DFT results

rhombohedral SrCa$_{2}$Mg$_{9}$ (space group R$\bar{3}$m), substitutional Sc impurity at the Ca site, 1 in 8
functional: HSE
energy of substitution: 0.60 eV

ScRhGa5 (space group P4/mmm), Pd substituting for Rh, 1 in 4
functional: r²SCAN
energy of substitution: 0.57 eV

monoclinic iron(III) titanate (space group C2/c), substitutional vanadium impurity at the Ti site, 1 in 4
functional: r²SCAN
energy of substitution: 2.12 eV

tetragonal indium(II) telluride (space group I4/mcm), substitutional Er impurity at the In site (4-fold site), 1 in 16
functional: GGA-PBEsol
energy of substitution: -2.13 eV

Pd3AgSe6 (space group R3), Te substituting for Se (site 1 of 2), 1 in 24
functional: HSE
energy of substitution: -0.09 eV

trigonal Ni$_{2}$AgTe$_{3}$ (space group P$\bar{3}$m1), substitutional S impurity at the Te site, 1 in 18
functional: vdW-DF2
remark: doubtful: it includes the strain energy of another functional's geometry
energy of substitution: -0.53 eV

cubic NiAg$_{7}$ (space group Fm$\bar{3}$m), substitutional Cd impurity at the Ag site (next to 12 Ag), 1 in 28
functional: r²SCAN
energy of substitution: -0.17 eV

monoclinic ordered SnSe$_{0.25}$Te$_{0.75}$ (space group P2/c), substitutional N impurity at the Se site, 1 in 4
functional: MACE-MPA-0 (machine-learned potential)
energy of substitution: 2.43 eV

hexagonal zinc telluride (space group P6$_{3}$mc), substitutional Ni impurity at the Zn site, 1 in 18
functional: r2SCAN+rVV10
remark: doubtful: the run may have ended in a false, metastable or unconverged electronic or spin state
energy of substitution: 1.52 eV

HfNb2Ti3C6 (space group C2/m), Si substituting for C (site 2 of 2), 1 in 18
functional: MACE-MPA-0 (machine-learned potential)
energy of substitution: 2.55 eV

hexagonal Hf$_{4}$AlC$_{2}$Se (space group P$\bar{6}$m2), substitutional S impurity at the Se site, 1 in 4
functional: MACE-MPA-0 (machine-learned potential)
energy of substitution: -0.69 eV

monoclinic ordered Ba$_{2.5}$Sr$_{2.5}$Mg (space group C2/m), substitutional Sc impurity at the Sr site (13-fold site), 1 in 15
functional: vdW-DF3-opt1
remark: doubtful: it includes the strain energy of another functional's geometry
energy of substitution: 1.11 eV

ilmenite cadmium metastannate (space group R$\bar{3}$), substitutional Rh impurity at the Sn site, 1 in 8
functional: BEEF-vdW
remark: doubtful: it includes the strain energy of another functional's geometry
energy of substitution: 3.37 eV

tetragonal Sr$_{2}$As (space group I4/mmm), substitutional P impurity at the As site, 1 in 10
functional: MS1
remark: doubtful: it includes the strain energy of another functional's geometry
energy of substitution: 0.21 eV

tetragonal CdRh$_{2}$O$_{4}$ (space group I4$_{1}$/amd), substitutional Pt impurity at the Rh site, 1 in 8
functional: HSE
remark: doubtful: it includes the strain energy of another functional's geometry
energy of substitution: 2.87 eV

Zr2Pd9Zn (space group P4/mmm), Sc substituting for Zr, 1 in 4
functional: DFT-LDA
remark: doubtful: it includes the strain energy of another functional's geometry
energy of substitution: 0.04 eV

tetragonal lithium zinc orthophosphate (space group I$\bar{4}$), substitutional Ge impurity at the P site, 1 in 5
functional: HSE
remark: doubtful: it includes the strain energy of another functional's geometry
energy of substitution: 6.40 eV

K2SrZn2S4 (space group C2/m), Se substituting for S (3-fold site), 1 in 24
functional: r²SCAN
energy of substitution: 0.16 eV

AuAgIn (space group P3m1), Pb substituting for In (site 4 of 4), 1 in 16
functional: GGA-PBEsol
remark: doubtful
energy of substitution: 0.58 eV

orthorhombic Ba$_{2}$CuO$_{3}$ (space group Immm), substitutional Hf impurity at the Ba site, 1 in 10
functional: TM
remark: doubtful: it includes the strain energy of another functional's geometry
energy of substitution: -1.90 eV

cubic TiFe$_{2}$Ir (space group F$\bar{4}$3m), substitutional Au impurity at the Ir site, 1 in 8
functional: GGA-PBEsol
energy of substitution: 1.25 eV

tetragonal HfZr$_{3}$NbN$_{5}$ (space group I4mm), substitutional F impurity at the N site (next to 4 Hf, 1 Nb and 1 Zr), 1 in 25
functional: HSE
remark: doubtful
energy of substitution: 0.18 eV

orthorhombic Ta$_{2}$VRu$_{5}$ (space group Pbam), substitutional Hf impurity at the vanadium site, 1 in 4
functional: r²SCAN
remark: doubtful
energy of substitution: -0.08 eV

cubic Hf$_{3}$Si (space group Pm$\bar{3}$n), substitutional Ta impurity at the Hf site, 1 in 24
functional: GGA-PBEsol
energy of substitution: 0.16 eV

CdHgTe2 (space group P3m1), Tl substituting for Hg, 1 in 9
functional: r2SCAN+D3(BJ)-ATM
remark: doubtful
energy of substitution: 0.39 eV

tetragonal ScZn$_{2}$Ga$_{2}$ (space group I4/mmm), substitutional Tl impurity at the Ga site, 1 in 10
functional: PET-OMAD-S (machine-learned potential)
energy of substitution: 1.25 eV

tetragonal Co$_{2}$HfSi$_{2}$ (space group I4/mmm), substitutional Re impurity at the Si site, 1 in 10
functional: DFT-LDA
remark: doubtful: it includes the strain energy of another functional's geometry
energy of substitution: 3.50 eV

In6N4PAs (space group P3m1), C substituting for N (site 3 of 4), 1 in 12
functional: r²SCAN
energy of substitution: 2.10 eV

rhombohedral Sc$_{2}$Pd$_{4}$ZnIn (space group R$\bar{3}$m), substitutional Mg impurity at the Sc site, 1 in 8
functional: PET-OMat-S (machine-learned potential)
energy of substitution: 0.56 eV

tetragonal IrRhCoAl$_{3}$ (space group P4mm), substitutional Pt impurity at the Ir site, 1 in 4
functional: r²SCAN
energy of substitution: 0.20 eV

AgC2N2H4S (space group P-1), Cd substituting for Ag, 1 in 6
functional: AM05
remark: doubtful: it includes the strain energy of another functional's geometry
energy of substitution: 0.69 eV

C15 Laves phase TaV$_{2}$, substitutional Mn impurity at the vanadium site, 1 in 16
functional: PET-OMat-S (machine-learned potential)
energy of substitution: -0.83 eV